Simulation summary

- monoclinic Ga$_{2}$O$_{3}$, hydrogen–oxygen complex ($\mathrm{H_{i}}$–$\mathrm{O_{i}}$), charge -1, C1 but nearly Cs symmetry: HSE06 at r2SCAN's lattice bond length H-O (at the defect) 0.990 Å, distance H···O (to the nearest acceptor that the defect's H faces) 1.339 Å
- polar orthorhombic HfO$_{2}$ (Pca2$_{1}$), silicon–hydrogen complex ($\mathrm{Si_{Hf}}$–$\mathrm{H_{i}}$), charge +1, C1 symmetry: DFT (r2SCAN) bond length H-O (at the defect) 0.979 Å, distance H···O (to the nearest acceptor that the defect's H faces) 1.81 Å, mean distance from Si to 5 O neighbours (for the defect's Si) 1.821 Å, net spin moment 0 μB